According to B2GP-PLYP-D3(BJ)//ωB97X-D3(BJ), the gas-phase dissociative electron attachment e⁻ + InHBr2 → InHBr + Br⁻ (remark: not checked against measurements) has a thermochemical threshold at 0 K of 0.15 eV.